DFT results

amorphous In-Zn oxide (In:Zn = 2:1), In atom (bonded to 7 O; 3.89 Å from the defect) at interstitial H (charge -1; as H on metal; nearest metals In at 1.8 Å, Zn at 2.2 Å, Zn at 2.5 Å, In at 2.7 Å and In at 3.0 Å)
functional: r2SCAN
remark: such values missed their lab check, which had only other elements; a learned potential made the glass; usually not the lowest form at this charge; includes a lasting rearrangement of the glass
C_Q(¹¹⁵In): -88 MHz
η_Q: 0.87